Simulation summary

Ba4Sr4Ca5 [I4/m]; PET-OMat-S (machine-learned potential); E$_f$ 0.03 eV/atom
triclinic Mg$_5$ZnGe$_3$O$_{12}$ [P1]; r2SCAN; D$_{calc}$ 3.544 g cm⁻³; average distance from each atom to its closest neighbor 1.807 Å; length of lattice vector a 8.807 Å; b lattice parameter 8.816 Å; unit-cell parameter c 8.817 Å; mean nearest-neighbour (NN) distance of zinc for a coordination number of 4 1.965 Å
B1 scandium monosulfide, F-for-S substitution (FS), 1 in 16; HSE06 (remark: doubtful); substitution energy -0.45 eV
tetragonal Rh$_4$Ni(001) [I4/mmm], 18.2 Å film; HSE06; near-Fermi-level density of states (DOS, window half-width ≈ 0.2 eV) 0.888 states/eV per atom